First-principles data

* Ag1 Co1 Zr4 (P4/mcc, tetragonal), (101) slab, 8.3 Å film: GAM (remark: doubtful: it includes the strain energy of another functional's geometry) specific surface energy 1.89 J/m2
* Cu2 V3 (I4/mmm, tetragonal), (001) slab, 6.9 Å film: BLYP (remark: doubtful: it includes the strain energy of another functional's geometry) specific surface energy 1.65 J/m2
* Al3 Ni1 Y1 (Pnma, orthorhombic), (001) slab, 5.3 Å film: PBEsol specific surface energy 1.83 J/m2
* Cd1 Mg1 O6 Zn4 (C2/m, monoclinic), (100) slab, 19.5 Å film: WC (remark: doubtful: it includes the strain energy of another functional's geometry) specific surface energy 1.17 J/m2
* Hf1 N5 Nb4 (I4/m, tetragonal), (100) slab, 14.1 Å film: HSE06 (remark: doubtful: it includes the strain energy of another functional's geometry) specific surface energy 1.81 J/m2
* Ca1 Ge1 Mg1 (Pnma, orthorhombic), (100) slab, 14.8 Å film: r2SCAN+rVV10 specific surface energy 1.01 J/m2
* Re4 Si2 Y1 (P4₂/mnm, tetragonal), (001) slab, 10.3 Å film: PET-MAD-S 1.6 (machine-learned potential) specific surface energy 3.03 J/m2
* Au2Zn3 (P-3m1), (0001) surface, 10.6 Å film: r2SCAN+D3(BJ) specific surface energy 1.33 J/m2
* Ga1 Zn1 Zr4 (P4/mcc, tetragonal), (101) slab, 6.1 Å film: HSE06 (remark: doubtful: it includes the strain energy of another functional's geometry) specific surface energy 1.75 J/m2
* WNi4 (I4/m), (101) surface, 11.9 Å film: HISS (remark: doubtful: it includes the strain energy of another functional's geometry) specific surface energy 3.06 J/m2
* D022 MoNi₃, (100) slab, 5.3 Å film: MACE-MPA-0 (machine-learned potential) specific surface energy 2.51 J/m2
* Co1 Ru3 V4 (P4/mmm, tetragonal), (110) slab, 10.5 Å film: PBEsol specific surface energy 2.54 J/m2
* As2 Mn3 O2 Sr2 (I4/mmm, tetragonal), (100) slab, 3.9 Å film: HSE06 (remark: doubtful: it includes the strain energy of another functional's geometry) specific surface energy 0.71 J/m2
* PtPd4Cu4 (I4/mmm), (110) surface, 11.4 Å film: HSE06 (remark: doubtful: it includes the strain energy of another functional's geometry) specific surface energy 1.43 J/m2
* Mg2ZrRh (I4/mmm), (100) surface, 6.4 Å film: HISS (remark: doubtful: it includes the strain energy of another functional's geometry) specific surface energy 1.38 J/m2
* Al1 Cu6 (R3̄m, rhombohedral), (0001) slab, 14.3 Å film: EAM (force field) specific surface energy 1.50 J/m2